Relaxed structures from a DFT study of interstitial C at the C core of the basal 90° Shockley partial in SiC (P63mc)

They can include metastable forms and reference structures, such as a clean host or a free molecule. Learned potentials proposed many of the starting structures, and made any amorphous part.

The defect in the dipole's cell (C449Si448), relaxed in r2SCAN:
897
Lattice="19.5304 -20.1947 -1.4829 17.7455 20.1947 1.5496 0 0 12.3107" pbc="T T T"
C 6.992 -2.962 -0.052
Si 5.295 -2.255 -0.057
C 19.092 -17.972 -0.02
Si 20.888 -17.346 -0.012
C 20.976 -15.451 0.005
C 15.685 -15.425 -0.01
Si 17.459 -14.803 -0.001
Si 22.768 -14.825 0.015
C 17.498 -12.909 0.017
C 22.811 -12.92 0.032
Si 15.735 -12.277 0.015
Si 21.039 -12.287 0.027
C 10.429 -10.408 0.021
C 15.737 -10.398 0.03
C 21.053 -10.392 0.04
Si 13.965 -9.78 0.029
Si 19.274 -9.763 0.038
C 8.651 -7.936 0.008
C 13.948 -7.902 0.045
Si 10.42 -7.335 0.031
C 10.411 -5.48 0.048
C 31.812 -5.321 0.028
Si 6.932 -4.832 -0.018
Si 28.182 -4.577 0.034
C 33.731 -2.814 0
C 28.172 -2.603 -0.001
Si 31.965 -2.152 -0.02
Si 26.383 -12.312 0.053
C 26.398 -10.395 0.054
Si 24.619 -9.747 0.051
C 19.257 -7.867 0.053
C 24.618 -7.831 0.062
C 29.973 -7.829 0.051
Si 15.705 -7.267 0.052
Si 21.028 -7.233 0.06
Si 26.402 -7.179 0.064
C 15.66 -5.384 0.071
C 20.978 -5.341 0.077
C 26.388 -5.258 0.076
Si 12.139 -4.807 0.07
Si 17.407 -4.734 0.074
Si 22.747 -4.694 0.087
C 12.087 -2.916 0.096
C 17.298 -2.841 0.092
C 22.634 -2.8 0.114
Si 10.321 -2.283 0.109
Si 15.506 -2.229 0.097
Si 20.809 -2.188 0.104
Si 26.233 -2.075 0.126
C 15.273 -0.346 0.106
C 20.593 -0.305 0.121
Si 13.437 0.245 0.146
Si 18.79 0.32 0.104
Si 24.057 0.371 0.184
C 25.849 -0.219 0.293
C 9.605 -0.519 0.587
C 8.141 -0.551 1.246
C 29.619 -0.195 1.302
Si 31.407 0.385 1.427
Si 18.235 -17.334 1.52
C 18.322 -15.442 1.536
Si 14.83 -14.776 1.531
Si 20.104 -14.812 1.545
Si 13.09 -12.269 1.55
Si 7.77 -7.333 1.543
C 7.782 -5.476 1.532
C 4.415 -2.879 1.488
C 30.998 -2.761 1.532
Si 7.855 -2.393 1.493
Si 2.69 -2.215 1.483
Si 34.663 -2.188 1.534
Si 29.21 -2.052 1.499
C 2.867 -0.318 1.463
C 34.868 -0.294 1.498
Si 4.664 0.299 1.452
Si 36.668 0.331 1.518
C 4.895 2.19 1.48
C 31.582 2.275 1.5
Si 6.731 2.789 1.5
Si 33.355 2.881 1.517
Si 28.166 3.024 1.523
C 6.798 4.692 1.523
C 28.178 4.873 1.539
Si 29.947 5.454 1.539
C 12.204 9.77 1.547
Si 10.429 10.434 1.542
Si 15.774 10.401 1.547
C 15.798 12.304 1.531
C 21.101 12.288 1.54
Si 17.582 12.929 1.531
Si 22.873 12.897 1.543
Si 12.241 12.97 1.528
C 17.641 14.822 1.514
C 22.907 14.773 1.526
Si 14.097 15.482 1.507
Si 19.431 15.452 1.514
C 19.544 17.349 1.491
Si 17.799 17.993 1.485
C 23.643 -15.465 1.556
C 14.855 -12.893 1.55
C 20.149 -12.913 1.562
C 25.482 -12.938 1.588
Si 18.381 -12.284 1.559
Si 23.707 -12.292 1.577
C 13.087 -10.403 1.563
C 18.39 -10.396 1.573
C 23.725 -10.388 1.586
Si 11.313 -9.797 1.561
Si 16.616 -9.768 1.572
Si 21.943 -9.755 1.583
Si 27.291 -9.747 1.596
C 11.303 -7.933 1.569
C 16.596 -7.88 1.587
C 21.933 -7.852 1.596
C 27.298 -7.82 1.6
Si 13.057 -7.294 1.582
Si 18.36 -7.247 1.593
Si 23.711 -7.21 1.603
Si 29.081 -7.173 1.588
C 13.024 -5.42 1.601
C 18.307 -5.359 1.61
C 23.673 -5.311 1.62
C 29.094 -5.238 1.575
Si 9.546 -4.881 1.591
Si 14.759 -4.756 1.608
Si 20.066 -4.716 1.618
Si 30.925 -4.663 1.564
Si 25.452 -4.646 1.625
C 9.558 -3.047 1.636
C 14.659 -2.862 1.627
C 19.95 -2.823 1.638
Si 12.866 -2.268 1.646
Si 18.144 -2.205 1.632
C 17.936 -0.319 1.639
Si 16.121 0.302 1.638
C 10.487 2.107 1.648
C 15.936 2.194 1.613
C 21.256 2.231 1.629
C 26.431 2.393 1.633
Si 12.287 2.759 1.619
Si 17.702 2.834 1.614
Si 22.992 2.88 1.635
C 12.23 4.662 1.586
C 17.613 4.722 1.595
C 22.924 4.765 1.603
Si 8.608 5.295 1.572
Si 14.014 5.321 1.587
Si 19.379 5.365 1.596
Si 24.665 5.437 1.592
C 8.629 7.223 1.558
C 13.988 7.23 1.57
C 19.339 7.258 1.577
C 24.644 7.308 1.575
C 29.953 7.323 1.558
Si 12.2 7.854 1.561
Si 17.556 7.875 1.571
Si 22.87 7.901 1.576
Si 28.179 7.928 1.561
C 17.549 9.767 1.554
C 22.858 9.774 1.563
Si 21.09 10.401 1.557
Si 26.399 10.393 1.566
C 25.36 -2.746 1.661
Si 23.5 -2.156 1.657
C 12.534 -0.388 1.689
C 23.232 -0.278 1.708
Si 21.435 0.34 1.663
Si 10.645 0.215 1.88
Si 26.628 0.548 1.875
Si 7.425 0.21 2.84
Si 28.832 0.55 2.804
C 5.567 -0.356 2.942
C 6.994 -2.984 3.037
Si 5.315 -2.253 3.015
C 32.231 -0.264 2.981
Si 2.036 0.322 3.003
Si 34.027 0.348 3.031
C 7.657 2.114 3.014
C 2.218 2.215 3.013
C 29.006 2.397 3.041
Si 4.029 2.834 3.019
Si 30.764 2.945 3.046
C 14.973 14.837 3.05
Si 16.775 15.462 3.05
C 16.888 17.36 3.029
C 19.089 -17.97 3.06
Si 20.884 -17.343 3.068
C 15.685 -15.425 3.067
C 20.973 -15.449 3.084
Si 17.458 -14.802 3.077
Si 22.765 -14.822 3.094
C 17.497 -12.909 3.094
C 22.81 -12.918 3.111
Si 15.735 -12.277 3.092
Si 21.038 -12.286 3.105
Si 26.385 -12.311 3.131
C 10.429 -10.408 3.098
C 15.737 -10.398 3.106
C 21.053 -10.391 3.118
C 26.399 -10.395 3.132
Si 13.964 -9.779 3.105
Si 19.274 -9.762 3.115
Si 24.619 -9.747 3.129
C 8.649 -7.941 3.087
C 13.946 -7.9 3.117
C 19.257 -7.866 3.129
C 24.619 -7.831 3.139
C 29.973 -7.827 3.129
Si 10.421 -7.344 3.109
Si 15.703 -7.262 3.125
Si 21.029 -7.233 3.136
Si 26.402 -7.178 3.142
C 10.413 -5.495 3.127
C 15.655 -5.378 3.141
C 31.812 -5.32 3.106
Si 6.931 -4.849 3.064
Si 12.143 -4.815 3.145
Si 17.404 -4.731 3.149
Si 28.183 -4.577 3.112
C 33.731 -2.815 3.078
C 28.173 -2.603 3.077
Si 31.964 -2.152 3.058
C 34.197 2.238 3.056
Si 9.527 2.698 3.15
C 9.516 4.63 3.122
C 14.934 4.704 3.13
C 20.278 4.74 3.139
C 25.546 4.837 3.132
C 30.81 4.818 3.073
Si 5.916 5.342 3.059
Si 11.314 5.291 3.121
Si 16.709 5.35 3.13
Si 22.033 5.386 3.138
Si 27.301 5.472 3.089
C 11.307 7.215 3.103
C 16.67 7.248 3.113
C 21.997 7.272 3.118
C 27.295 7.332 3.098
Si 9.527 7.865 3.095
Si 14.883 7.867 3.106
Si 20.22 7.885 3.114
Si 25.521 7.921 3.11
C 9.536 9.787 3.083
C 14.881 9.767 3.089
C 20.208 9.769 3.097
C 25.513 9.782 3.105
Si 13.103 10.411 3.083
Si 18.437 10.402 3.091
Si 23.74 10.395 3.1
C 13.125 12.323 3.069
C 18.456 12.297 3.073
C 23.742 12.269 3.086
Si 14.918 12.94 3.067
Si 20.232 12.919 3.075
C 20.283 14.806 3.059
Si 22.063 15.422 3.062
C 20.979 -5.341 3.153
C 26.388 -5.257 3.154
Si 22.748 -4.694 3.163
C 12.084 -2.931 3.181
C 17.292 -2.838 3.165
C 22.635 -2.8 3.19
Si 10.313 -2.395 3.215
Si 15.495 -2.224 3.166
Si 20.811 -2.188 3.178
Si 26.233 -2.075 3.203
C 15.261 -0.338 3.175
C 20.597 -0.304 3.193
Si 13.421 0.272 3.204
Si 18.795 0.322 3.171
C 13.243 2.165 3.159
C 18.613 2.214 3.155
C 23.87 2.263 3.18
Si 15.021 2.812 3.15
Si 20.363 2.854 3.161
Si 25.572 2.975 3.169
Si 24.058 0.372 3.261
C 25.849 -0.219 3.371
C 9.884 -0.563 3.538
C 8.295 -0.547 4.248
C 29.618 -0.195 4.379
Si 7.89 -2.383 4.549
C 2.911 -0.317 4.529
Si 4.739 0.296 4.502
Si 31.406 0.386 4.505
C 4.922 2.189 4.546
C 17.98 19.89 4.548
Si 18.234 -17.332 4.598
C 23.646 -15.467 4.628
C 18.321 -15.441 4.614
Si 14.83 -14.776 4.609
Si 20.102 -14.811 4.623
C 14.855 -12.894 4.628
C 20.148 -12.912 4.64
Si 13.09 -12.27 4.627
Si 18.381 -12.284 4.637
C 13.088 -10.405 4.64
Si 11.314 -9.801 4.639
Si 16.616 -9.768 4.648
C 11.305 -7.939 4.647
Si 7.769 -7.342 4.623
C 7.782 -5.487 4.613
Si 30.924 -4.662 4.642
C 4.428 -2.873 4.563
C 30.997 -2.761 4.61
Si 2.703 -2.213 4.558
Si 34.661 -2.188 4.613
Si 29.209 -2.052 4.577
C 34.865 -0.293 4.578
Si 36.664 0.333 4.599
C 31.581 2.275 4.578
Si 6.765 2.773 4.557
Si 33.354 2.882 4.595
Si 28.165 3.024 4.601
C 6.81 4.682 4.594
C 28.177 4.872 4.617
Si 8.619 5.29 4.644
Si 29.947 5.453 4.617
C 8.632 7.221 4.634
C 13.991 7.236 4.648
C 29.953 7.323 4.635
Si 12.203 7.86 4.64
Si 17.559 7.878 4.649
Si 28.18 7.928 4.638
C 12.205 9.774 4.625
C 17.55 9.769 4.633
C 22.858 9.772 4.641
Si 10.429 10.436 4.62
Si 15.775 10.404 4.626
Si 21.089 10.399 4.635
Si 26.398 10.39 4.643
C 15.798 12.306 4.609
C 21.099 12.285 4.618
Si 17.582 12.929 4.609
Si 22.871 12.891 4.621
Si 12.242 12.971 4.606
C 17.64 14.821 4.593
C 22.905 14.764 4.606
Si 14.097 15.482 4.585
Si 19.429 15.45 4.594
C 19.541 17.347 4.575
Si 17.798 17.993 4.568
C 25.483 -12.942 4.663
Si 23.708 -12.293 4.653
C 18.39 -10.396 4.65
C 23.725 -10.388 4.664
Si 21.943 -9.755 4.661
Si 27.291 -9.747 4.673
C 16.596 -7.879 4.661
C 21.933 -7.852 4.673
C 27.298 -7.819 4.678
Si 13.06 -7.3 4.657
Si 18.36 -7.247 4.668
Si 23.711 -7.21 4.68
Si 29.081 -7.173 4.667
C 13.03 -5.427 4.675
C 18.309 -5.36 4.683
C 23.673 -5.311 4.697
C 29.094 -5.238 4.653
Si 9.547 -4.91 4.673
Si 14.765 -4.758 4.683
Si 20.067 -4.717 4.693
Si 25.452 -4.646 4.703
C 9.563 -3.081 4.733
C 14.67 -2.865 4.703
C 19.954 -2.824 4.712
C 25.36 -2.746 4.739
Si 12.885 -2.264 4.719
Si 18.15 -2.205 4.701
Si 23.5 -2.156 4.734
C 17.955 -0.319 4.703
Si 16.149 0.306 4.693
Si 21.436 0.34 4.738
C 10.514 2.09 4.72
C 15.952 2.199 4.688
C 21.255 2.231 4.706
C 26.43 2.393 4.711
Si 12.311 2.768 4.696
Si 17.712 2.838 4.69
Si 22.991 2.88 4.712
C 12.238 4.67 4.665
C 17.619 4.726 4.673
C 22.923 4.765 4.681
Si 14.022 5.329 4.664
Si 19.383 5.367 4.674
Si 24.665 5.437 4.669
C 19.341 7.259 4.656
C 24.644 7.308 4.653
Si 22.87 7.9 4.654
C 12.605 -0.379 4.775
C 23.233 -0.278 4.784
Si 10.721 0.192 4.95
Si 26.627 0.548 4.953
Si 7.518 0.212 5.908
Si 28.831 0.55 5.883
C 5.628 -0.354 6.008
C 19.091 -17.97 6.134
Si 20.888 -17.343 6.14
C 15.684 -15.425 6.146
Si 6.941 -4.837 6.14
C 7.021 -2.96 6.108
Si 5.336 -2.246 6.087
Si 31.963 -2.152 6.136
C 32.229 -0.264 6.059
Si 2.056 0.323 6.068
Si 34.024 0.348 6.109
C 7.687 2.112 6.083
C 2.226 2.215 6.084
C 34.196 2.239 6.134
C 29.006 2.397 6.119
Si 4.04 2.831 6.085
Si 30.764 2.945 6.124
Si 5.92 5.337 6.129
C 13.125 12.324 6.148
Si 14.918 12.94 6.146
C 14.973 14.837 6.128
C 20.287 14.808 6.137
Si 22.068 15.426 6.138
Si 16.774 15.462 6.128
C 16.886 17.36 6.109
C 20.975 -15.449 6.159
Si 17.458 -14.802 6.155
Si 22.768 -14.825 6.168
C 17.498 -12.909 6.172
C 22.811 -12.92 6.187
Si 15.736 -12.278 6.17
Si 21.039 -12.287 6.183
Si 26.385 -12.313 6.206
C 10.43 -10.409 6.176
C 15.738 -10.4 6.183
C 21.053 -10.392 6.196
C 26.399 -10.396 6.209
Si 13.966 -9.782 6.181
Si 19.274 -9.763 6.193
Si 24.62 -9.748 6.206
C 8.65 -7.942 6.167
C 13.95 -7.907 6.192
C 19.257 -7.867 6.206
C 24.619 -7.831 6.217
C 29.973 -7.828 6.207
Si 10.425 -7.353 6.189
Si 15.706 -7.266 6.2
Si 21.029 -7.233 6.214
Si 26.402 -7.179 6.22
C 10.421 -5.505 6.208
C 15.663 -5.384 6.215
C 20.979 -5.342 6.23
C 26.388 -5.257 6.232
C 31.811 -5.321 6.184
Si 12.153 -4.827 6.218
Si 17.411 -4.735 6.224
Si 22.748 -4.694 6.241
Si 28.182 -4.577 6.19
C 17.31 -2.843 6.238
C 33.729 -2.815 6.156
C 28.172 -2.603 6.155
Si 15.523 -2.227 6.232
C 15.34 -0.339 6.231
Si 13.539 0.276 6.236
Si 18.801 0.321 6.245
C 13.271 2.168 6.231
C 18.614 2.214 6.235
Si 9.555 2.695 6.218
Si 15.038 2.82 6.226
Si 20.364 2.853 6.24
Si 25.571 2.975 6.247
C 9.527 4.628 6.195
C 14.943 4.71 6.207
C 20.279 4.74 6.218
C 25.546 4.837 6.21
C 30.809 4.818 6.151
Si 11.32 5.295 6.197
Si 16.715 5.354 6.208
Si 22.033 5.386 6.216
Si 27.301 5.471 6.166
C 11.309 7.217 6.181
C 16.673 7.251 6.191
C 21.998 7.272 6.197
C 27.295 7.332 6.175
Si 9.528 7.865 6.171
Si 14.885 7.869 6.184
Si 20.221 7.886 6.193
Si 25.521 7.92 6.189
C 9.537 9.788 6.16
C 14.881 9.768 6.168
C 20.208 9.769 6.177
C 25.513 9.781 6.184
Si 13.104 10.412 6.163
Si 18.438 10.403 6.17
Si 23.739 10.393 6.179
C 18.457 12.298 6.152
C 23.741 12.265 6.164
Si 20.234 12.919 6.153
C 12.107 -2.944 6.25
C 22.636 -2.8 6.267
Si 10.345 -2.403 6.288
Si 20.813 -2.189 6.254
Si 26.232 -2.075 6.281
C 20.6 -0.305 6.269
Si 24.055 0.371 6.339
C 23.869 2.262 6.258
C 25.847 -0.219 6.449
C 9.963 -0.566 6.596
C 8.364 -0.531 7.359
C 29.617 -0.195 7.458
C 4.436 -2.868 7.632
Si 7.916 -2.361 7.63
Si 2.708 -2.211 7.629
C 2.921 -0.316 7.596
Si 4.753 0.297 7.563
Si 31.405 0.386 7.583
C 4.925 2.188 7.614
Si 6.764 2.771 7.621
C 19.546 17.349 7.649
Si 17.802 17.994 7.643
C 17.992 19.891 7.618
Si 18.236 -17.333 7.674
C 23.648 -15.47 7.704
C 18.322 -15.442 7.691
Si 14.83 -14.776 7.687
Si 20.104 -14.812 7.7
C 14.856 -12.894 7.706
C 20.149 -12.914 7.717
C 25.484 -12.944 7.739
Si 13.091 -12.27 7.705
Si 18.382 -12.285 7.714
Si 23.709 -12.295 7.73
C 13.089 -10.404 7.719
C 18.391 -10.397 7.728
C 23.725 -10.389 7.741
Si 11.314 -9.801 7.719
Si 16.616 -9.77 7.726
Si 21.943 -9.756 7.738
C 11.306 -7.939 7.73
C 16.596 -7.881 7.739
Si 7.77 -7.335 7.701
Si 13.065 -7.309 7.732
Si 18.36 -7.249 7.746
Si 29.081 -7.174 7.744
C 7.786 -5.475 7.692
C 13.044 -5.444 7.744
C 29.094 -5.239 7.731
Si 9.555 -4.913 7.748
Si 30.924 -4.663 7.72
C 30.996 -2.761 7.688
Si 34.662 -2.187 7.689
Si 29.209 -2.052 7.655
C 34.868 -0.293 7.652
Si 36.668 0.333 7.67
C 31.581 2.275 7.656
Si 33.354 2.882 7.673
Si 28.165 3.024 7.679
C 6.811 4.68 7.663
C 12.244 4.672 7.741
C 28.177 4.873 7.695
Si 8.618 5.29 7.714
Si 14.025 5.329 7.741
Si 24.665 5.437 7.748
Si 29.947 5.453 7.694
C 8.632 7.22 7.708
C 13.992 7.235 7.724
C 19.34 7.259 7.735
C 24.644 7.307 7.731
C 29.953 7.323 7.713
Si 12.202 7.857 7.719
Si 17.558 7.878 7.729
Si 22.87 7.9 7.733
Si 28.18 7.927 7.716
C 12.205 9.772 7.704
C 17.55 9.769 7.712
C 22.858 9.772 7.72
Si 10.429 10.435 7.698
Si 15.775 10.402 7.706
Si 21.09 10.401 7.713
Si 26.398 10.389 7.723
C 15.799 12.305 7.688
C 21.102 12.288 7.696
Si 17.583 12.929 7.688
Si 22.874 12.896 7.699
Si 12.241 12.971 7.684
C 17.642 14.822 7.671
C 22.913 14.773 7.683
Si 14.096 15.482 7.663
Si 19.432 15.452 7.671
Si 27.291 -9.749 7.751
C 21.932 -7.852 7.751
C 27.298 -7.821 7.755
Si 23.711 -7.211 7.758
C 18.311 -5.362 7.761
C 23.672 -5.312 7.775
Si 14.778 -4.769 7.756
Si 20.069 -4.718 7.771
Si 25.452 -4.646 7.781
C 9.578 -3.083 7.796
C 14.705 -2.879 7.772
C 19.959 -2.825 7.79
C 25.359 -2.746 7.817
Si 12.935 -2.287 7.776
Si 18.159 -2.208 7.779
Si 23.498 -2.157 7.813
C 12.78 -0.395 7.762
C 17.972 -0.322 7.784
Si 16.179 0.304 7.77
Si 21.432 0.338 7.818
C 10.546 2.086 7.789
C 15.95 2.196 7.773
C 21.254 2.23 7.786
C 26.43 2.393 7.788
Si 12.328 2.776 7.767
Si 17.711 2.837 7.772
Si 22.991 2.88 7.791
C 17.618 4.725 7.753
C 22.923 4.765 7.76
Si 19.382 5.366 7.753
C 23.23 -0.278 7.864
Si 10.987 0.204 7.883
Si 26.626 0.547 8.031
Si 7.489 0.231 9.033
Si 28.831 0.55 8.961
C 5.604 -0.349 9.082
C 32.23 -0.264 9.136
Si 2.051 0.322 9.134
C 19.093 -17.971 9.211
Si 20.889 -17.346 9.217
C 20.977 -15.452 9.236
C 15.685 -15.425 9.223
Si 17.459 -14.803 9.232
Si 22.769 -14.826 9.246
C 17.498 -12.909 9.25
Si 15.736 -12.277 9.248
C 8.651 -7.938 9.244
Si 6.948 -4.813 9.221
C 7.03 -2.924 9.188
C 33.73 -2.815 9.233
C 28.172 -2.603 9.233
Si 5.331 -2.238 9.161
Si 31.964 -2.152 9.214
Si 34.027 0.348 9.185
C 7.662 2.125 9.153
C 2.226 2.214 9.157
C 34.198 2.238 9.211
C 29.006 2.397 9.197
Si 4.04 2.828 9.157
Si 30.764 2.945 9.202
C 30.809 4.818 9.229
Si 5.921 5.334 9.203
Si 27.301 5.472 9.244
Si 9.527 7.86 9.248
C 9.536 9.784 9.238
C 14.88 9.763 9.248
Si 13.103 10.41 9.241
Si 18.438 10.403 9.248
C 13.125 12.323 9.225
C 18.459 12.299 9.23
C 23.743 12.27 9.242
Si 14.918 12.94 9.223
Si 20.236 12.922 9.231
C 14.973 14.837 9.206
C 20.291 14.81 9.213
Si 22.072 15.431 9.214
Si 16.774 15.463 9.205
C 16.887 17.36 9.183
C 22.812 -12.921 9.264
Si 21.04 -12.287 9.26
Si 26.384 -12.315 9.283
C 10.429 -10.408 9.255
C 15.738 -10.399 9.262
C 21.053 -10.392 9.273
C 26.399 -10.397 9.287
Si 13.966 -9.781 9.262
Si 19.274 -9.763 9.271
Si 24.619 -9.748 9.284
C 13.948 -7.903 9.276
C 19.256 -7.867 9.285
C 24.618 -7.832 9.295
C 29.973 -7.83 9.284
Si 10.424 -7.344 9.27
Si 15.707 -7.27 9.28
Si 21.028 -7.233 9.292
Si 26.402 -7.179 9.297
C 10.423 -5.492 9.291
C 15.666 -5.39 9.295
C 20.979 -5.342 9.309
C 26.387 -5.258 9.31
C 31.811 -5.321 9.262
Si 12.171 -4.85 9.284
Si 17.414 -4.738 9.303
Si 22.747 -4.694 9.319
Si 28.182 -4.577 9.268
C 12.146 -2.993 9.304
C 17.317 -2.847 9.318
C 22.634 -2.8 9.347
Si 10.386 -2.437 9.331
Si 15.535 -2.236 9.31
Si 20.811 -2.189 9.336
C 15.368 -0.349 9.312
Si 13.592 0.265 9.278
Si 18.794 0.319 9.335
C 13.248 2.141 9.316
C 18.612 2.212 9.316
C 23.87 2.262 9.336
Si 9.517 2.69 9.277
Si 15.025 2.811 9.313
Si 20.363 2.852 9.32
Si 25.571 2.975 9.325
C 9.515 4.625 9.26
C 14.933 4.699 9.287
C 20.278 4.738 9.297
C 25.546 4.837 9.288
Si 11.31 5.279 9.274
Si 16.709 5.348 9.288
Si 22.033 5.385 9.295
C 11.307 7.207 9.259
C 16.669 7.246 9.269
C 21.997 7.272 9.275
C 27.295 7.333 9.254
Si 14.88 7.862 9.265
Si 20.22 7.886 9.271
Si 25.521 7.92 9.267
C 20.209 9.77 9.255
C 25.513 9.782 9.263
Si 23.74 10.395 9.257
Si 26.232 -2.075 9.359
C 20.596 -0.306 9.354
Si 24.055 0.371 9.418
C 10.616 -0.591 9.467
C 25.847 -0.22 9.527
C 29.619 -0.195 10.535
C 11.403 -0.615 10.648
Si 4.706 0.295 10.641
C 4.426 -2.868 10.707
Si 7.875 -2.308 10.739
Si 2.699 -2.213 10.704
Si 29.209 -2.052 10.732
C 8.042 -0.417 10.654
C 2.892 -0.317 10.667
C 34.869 -0.293 10.729
Si 36.669 0.332 10.747
Si 31.407 0.386 10.66
C 4.912 2.185 10.695
C 31.582 2.275 10.734
Si 6.749 2.773 10.711
C 6.805 4.68 10.745
C 17.642 14.822 10.747
Si 14.097 15.482 10.741
Si 19.432 15.453 10.746
C 19.545 17.349 10.72
Si 17.801 17.994 10.716
C 17.989 19.891 10.69
Si 18.237 -17.334 10.752
C 23.646 -15.469 10.784
C 18.323 -15.442 10.769
Si 14.83 -14.776 10.764
Si 20.105 -14.813 10.777
C 14.855 -12.894 10.783
C 20.149 -12.914 10.795
C 25.483 -12.942 10.818
Si 13.09 -12.269 10.783
Si 18.382 -12.285 10.792
Si 23.709 -12.294 10.808
C 13.088 -10.403 10.797
C 18.39 -10.397 10.806
C 23.725 -10.389 10.819
Si 11.314 -9.799 10.797
Si 16.616 -9.769 10.805
Si 21.943 -9.756 10.816
Si 27.291 -9.749 10.828
C 11.306 -7.936 10.807
C 16.596 -7.88 10.82
C 21.932 -7.852 10.829
C 27.298 -7.821 10.833
Si 7.774 -7.326 10.776
Si 13.062 -7.301 10.82
Si 18.36 -7.248 10.826
Si 23.711 -7.211 10.836
Si 29.081 -7.174 10.821
C 7.79 -5.463 10.766
C 13.036 -5.428 10.841
C 18.309 -5.361 10.843
C 29.094 -5.239 10.808
Si 9.548 -4.863 10.827
Si 14.781 -4.78 10.839
Si 30.924 -4.663 10.797
C 30.997 -2.761 10.765
Si 34.663 -2.188 10.766
C 12.798 -0.412 10.82
Si 12.233 2.67 10.85
Si 33.355 2.881 10.751
Si 28.165 3.024 10.757
C 12.201 4.61 10.819
C 17.614 4.721 10.83
C 22.923 4.764 10.837
C 28.178 4.873 10.773
Si 8.614 5.285 10.791
Si 13.998 5.297 10.82
Si 19.38 5.364 10.831
Si 24.665 5.437 10.825
Si 29.947 5.454 10.772
C 8.63 7.216 10.786
C 13.98 7.215 10.803
C 19.339 7.257 10.812
C 24.644 7.308 10.809
C 29.953 7.323 10.791
Si 12.197 7.852 10.796
Si 17.556 7.875 10.806
Si 22.87 7.901 10.811
Si 28.18 7.928 10.794
C 12.204 9.769 10.781
C 17.55 9.767 10.789
C 22.859 9.775 10.797
Si 10.429 10.433 10.776
Si 15.775 10.401 10.782
Si 21.091 10.403 10.791
Si 26.399 10.392 10.8
C 15.799 12.304 10.765
C 21.105 12.292 10.773
Si 17.583 12.929 10.765
Si 22.878 12.903 10.776
Si 12.241 12.97 10.761
C 22.919 14.784 10.76
C 23.672 -5.312 10.853
Si 20.067 -4.717 10.851
Si 25.452 -4.646 10.859
C 9.562 -3.003 10.862
C 14.715 -2.891 10.854
C 19.954 -2.824 10.872
C 25.359 -2.746 10.895
Si 12.94 -2.369 10.86
Si 18.15 -2.208 10.866
Si 23.498 -2.157 10.891
C 17.95 -0.322 10.877
C 23.23 -0.278 10.942
Si 16.142 0.3 10.875
Si 21.432 0.338 10.898
C 10.335 2.035 10.88
C 15.943 2.191 10.853
C 21.255 2.23 10.864
C 26.43 2.393 10.866
Si 17.706 2.833 10.851
Si 22.991 2.88 10.868
Si 9.771 0.158 11.138
Si 26.627 0.548 11.108
Si 28.832 0.55 12.038
C 5.447 -0.356 12.211
C 32.232 -0.264 12.213
Si 7.217 0.233 12.175
Si 2.044 0.32 12.221
C 2.223 2.211 12.238
Si 4.034 2.828 12.243
Si 34.028 0.347 12.263
C 7.596 2.121 12.279
C 34.198 2.238 12.288
C 29.007 2.397 12.274
Si 30.765 2.945 12.279
C 30.81 4.818 12.306
Si 5.918 5.337 12.286
Si 27.301 5.472 12.322
C 11.304 7.204 12.334
C 16.666 7.243 12.345
C 27.295 7.333 12.331
Si 9.526 7.859 12.326
Si 14.878 7.859 12.338
Si 20.22 7.886 12.347
Si 25.521 7.921 12.344
C 9.536 9.783 12.315
C 14.879 9.762 12.321
C 20.208 9.77 12.331
C 25.513 9.783 12.339
Si 13.103 10.409 12.317
Si 18.438 10.402 12.324
Si 23.741 10.398 12.333
C 13.125 12.322 12.302
C 18.458 12.298 12.306
C 23.746 12.275 12.319
Si 14.918 12.94 12.3
Si 20.235 12.922 12.308
C 14.973 14.837 12.283
C 20.288 14.81 12.29
Si 22.068 15.431 12.29
Si 16.775 15.463 12.282
C 16.888 17.36 12.26
C 13.219 2.131 12.391
C 18.612 2.212 12.393
C 23.871 2.262 12.414
Si 9.472 2.708 12.396
Si 15.005 2.798 12.38
Si 20.362 2.852 12.397
Si 25.572 2.975 12.402
C 9.498 4.632 12.358
C 14.924 4.691 12.363
C 20.278 4.738 12.373
C 25.546 4.837 12.365
Si 11.303 5.275 12.352
Si 16.702 5.343 12.362
Si 22.032 5.386 12.372
C 21.997 7.272 12.352
C 17.985 19.889 13.771
